tetragonal yttrium oxyfluoride was studied in DFT-r2SCAN, where its orientation-averaged linear expansion coefficient α(300 K) equals 13.0 ppm/°C, its mean coefficient of linear thermal expansion from 300 to 1000 K equals 14.3 ppm/°C, its coefficient of thermal expansion at room temperature in the full quasiharmonic approximation equals 14.1 ppm/°C, its Gruneisen constant at room temperature equals 2.01, its thermal pressure slope α_V·K_T at room temperature equals 5.2 MPa/K and its ZPE-induced relative change in equilibrium volume equals 0.80 % of volume.
Within DFT-r2SCAN, CaRh2Ge2 [I4/mmm] is found to have an orientation-averaged linear expansion coefficient α(300 K) of 10.5 ppm/°C, a mean coefficient of linear thermal expansion from 300 to 1000 K of 11.0 ppm/°C, a coefficient of thermal expansion at room temperature in the full quasiharmonic approximation of 11.2 ppm/°C, a Gruneisen constant at room temperature of 1.59, a thermal pressure slope α_V·K_T at room temperature of 3.5 MPa/K and a ZPE-induced relative change in equilibrium volume of 0.42 % of volume.
Ba3Lu4O9 [R3] was studied in DFT-r2SCAN, where its orientation-averaged linear expansion coefficient α(300 K) equals 9.1 ppm/°C, its mean coefficient of linear thermal expansion from 300 to 1000 K equals 10.1 ppm/°C, its coefficient of thermal expansion at room temperature in the full quasiharmonic approximation equals 9.6 ppm/°C, its Gruneisen constant at room temperature equals 1.47, its thermal pressure slope α_V·K_T at room temperature equals 3.2 MPa/K and its ZPE-induced relative change in equilibrium volume equals 0.55 % of volume.
Within r2SCAN+rVV10, In2SbAs [P-4m2, #115] is found to have an orientation-averaged linear expansion coefficient α(300 K) of 5.1 ppm/°C, a mean coefficient of linear thermal expansion from 300 to 1000 K of 5.5 ppm/°C, a coefficient of thermal expansion at room temperature in the full quasiharmonic approximation of 5.3 ppm/°C, a Gruneisen constant at room temperature of 0.63, a thermal pressure slope α_V·K_T at room temperature of 0.79 MPa/K and a ZPE-induced relative change in equilibrium volume of 0.27 % of volume.
Within DFT-r2SCAN, lanthanum stannate [Fd-3m, #227] is found to have an orientation-averaged linear expansion coefficient α(300 K) of 7.0 ppm/°C, a mean coefficient of linear thermal expansion from 300 to 1000 K of 8.1 ppm/°C, a coefficient of thermal expansion at room temperature in the full quasiharmonic approximation of 7.3 ppm/°C, a Gruneisen constant at room temperature of 1.52, a thermal pressure slope α_V·K_T at room temperature of 3.6 MPa/K and a ZPE-induced relative change in equilibrium volume of 0.59 % of volume.
Experiment gives Co (P63/mmc) a linear thermal expansion coefficient of 12.7 10⁻⁶/K (273 to 373 K) and a Grüneisen parameter of 1.87 (derived from expansion, compressibility and heat capacity). hcp cobalt was studied in DFT-r2SCAN, where its orientation-averaged linear expansion coefficient α(300 K) equals 15.4 ppm/°C, its coefficient of thermal expansion at room temperature in the full quasiharmonic approximation equals 17.4 ppm/°C, its electronic contribution to the thermal expansion coefficient equals 0.2 ppm/°C, its Gruneisen constant at room temperature equals 2.80, its thermal pressure slope α_V·K_T at room temperature equals 10.3 MPa/K and its ZPE-induced relative change in equilibrium volume equals 0.66 % of volume.
Within DFT-r2SCAN, Ti7SiN8 [Fm-3m, #225] is found to have an orientation-averaged linear expansion coefficient α(300 K) of 8.4 ppm/°C, a mean coefficient of linear thermal expansion from 300 to 1000 K of 10.3 ppm/°C, a coefficient of thermal expansion at room temperature in the full quasiharmonic approximation of 8.9 ppm/°C, an electronic contribution to the thermal expansion coefficient of 0.2 ppm/°C, a Gruneisen constant at room temperature of 2.10 and a thermal pressure slope α_V·K_T at room temperature of 7.0 MPa/K.
Within DFT-r2SCAN, cubic spinel zinc gallate is found to have an orientation-averaged linear expansion coefficient α(300 K) of 6.7 ppm/°C, a mean coefficient of linear thermal expansion from 300 to 1000 K of 8.3 ppm/°C, a coefficient of thermal expansion at room temperature in the full quasiharmonic approximation of 6.9 ppm/°C, a Gruneisen constant at room temperature of 1.28, a thermal pressure slope α_V·K_T at room temperature of 3.9 MPa/K and a ZPE-induced relative change in equilibrium volume of 0.77 % of volume.
Experiment gives LaYO3 (Pnma) a linear thermal expansion coefficient of 11.4 10⁻⁶/K (doped with 10 mol% Sr, moist air, dilatometry). Within DFT-r2SCAN, lanthanum yttrium oxide [Ibca, #73] is found to have an orientation-averaged linear expansion coefficient α(300 K) of 7.2 ppm/°C, a mean coefficient of linear thermal expansion from 300 to 1000 K of 8.2 ppm/°C, a coefficient of thermal expansion at room temperature in the full quasiharmonic approximation of 7.4 ppm/°C, a Gruneisen constant at room temperature of 1.35, a thermal pressure slope α_V·K_T at room temperature of 2.8 MPa/K and a ZPE-induced relative change in equilibrium volume of 0.57 % of volume.
Hf3Ni2Si3 [Cmcm, #63] was studied in DFT-r2SCAN, where its orientation-averaged linear expansion coefficient α(300 K) equals 8.0 ppm/°C, its mean coefficient of linear thermal expansion from 300 to 1000 K equals 8.7 ppm/°C, its coefficient of thermal expansion at room temperature in the full quasiharmonic approximation equals 8.3 ppm/°C, its electronic contribution to the thermal expansion coefficient equals 0.1 ppm/°C, its Gruneisen constant at room temperature equals 1.70 and its thermal pressure slope α_V·K_T at room temperature equals 4.2 MPa/K.
SrCu2O3 [Cmmm, #65] was studied in DFT-r2SCAN, where its orientation-averaged linear expansion coefficient α(300 K) equals 11.5 ppm/°C, its coefficient of thermal expansion at room temperature in the full quasiharmonic approximation equals 12.1 ppm/°C, its Gruneisen constant at room temperature equals 1.15, its thermal pressure slope α_V·K_T at room temperature equals 3.0 MPa/K, its ZPE-induced relative change in equilibrium volume equals 0.76 % of volume and its mean atomic volume V_at (T = 300 K) equals 13.38 Å3/atom.
Sr3Ga3SbSi2O14 [P321, #150] was studied in DFT-r2SCAN, where its orientation-averaged linear expansion coefficient α(300 K) equals 6.2 ppm/°C, its mean coefficient of linear thermal expansion from 300 to 1000 K equals 7.5 ppm/°C, its coefficient of thermal expansion at room temperature in the full quasiharmonic approximation equals 6.4 ppm/°C, its Gruneisen constant at room temperature equals 0.89, its thermal pressure slope α_V·K_T at room temperature equals 2.0 MPa/K and its ZPE-induced relative change in equilibrium volume equals 0.65 % of volume.
Measurements on TaC (Fm-3m) find a linear thermal expansion coefficient of 6.3 10⁻⁶/K (fcc). rocksalt tantalum carbide [Fm-3m, #225] was studied in DFT-r2SCAN, where its orientation-averaged linear expansion coefficient α(300 K) equals 6.0 ppm/°C, its mean coefficient of linear thermal expansion from 300 to 1000 K equals 7.1 ppm/°C, its coefficient of thermal expansion at room temperature in the full quasiharmonic approximation equals 6.2 ppm/°C, its Gruneisen constant at room temperature equals 2.14, its thermal pressure slope α_V·K_T at room temperature equals 6.0 MPa/K and its ZPE-induced relative change in equilibrium volume equals 0.52 % of volume.
delafossite copper gallium oxide [R-3m, #166] was studied in DFT-r2SCAN, where its orientation-averaged linear expansion coefficient α(300 K) equals 6.9 ppm/°C, its mean coefficient of linear thermal expansion from 300 to 1000 K equals 8.4 ppm/°C, its coefficient of thermal expansion at room temperature in the full quasiharmonic approximation equals 7.0 ppm/°C, its Gruneisen constant at room temperature equals 1.14, its thermal pressure slope α_V·K_T at room temperature equals 3.3 MPa/K and its ZPE-induced relative change in equilibrium volume equals 0.75 % of volume.
BaLaAlO4 [P2_12_12_1, #19] was studied in DFT-r2SCAN, where its orientation-averaged linear expansion coefficient α(300 K) equals 10.7 ppm/°C, its mean coefficient of linear thermal expansion from 300 to 1000 K equals 11.8 ppm/°C, its coefficient of thermal expansion at room temperature in the full quasiharmonic approximation equals 11.4 ppm/°C, its Gruneisen constant at room temperature equals 1.61, its thermal pressure slope α_V·K_T at room temperature equals 3.5 MPa/K and its ZPE-induced relative change in equilibrium volume equals 0.63 % of volume.
vanadium tetraphosphide [C2/c, #15] was studied in DFT-r2SCAN, where its orientation-averaged linear expansion coefficient α(300 K) equals 7.9 ppm/°C, its mean coefficient of linear thermal expansion from 300 to 1000 K equals 9.0 ppm/°C, its coefficient of thermal expansion at room temperature in the full quasiharmonic approximation equals 8.1 ppm/°C, its Gruneisen constant at room temperature equals 0.88, its thermal pressure slope α_V·K_T at room temperature equals 1.8 MPa/K and its ZPE-induced relative change in equilibrium volume equals 0.65 % of volume.